First-principles data

According to ωB97M-V without VV10//ωB97X-D3(BJ), gaseous HfF4(NCMe) (name: (acetonitrile)tetrafluorohafnium) (remark: not checked against measurements) has a mean static electronic polarizability of 9.65 Å³. According to HSE06 on r²SCAN geometries, diffusion of interstitial ruthenium in hafnium diboride (P6/mmm, no. 191) (remark: not checked against measurements; a hybrid on so coarse a k-mesh is unreliable in a metal) has a migration barrier (within the (001) plane) of 2.81 eV.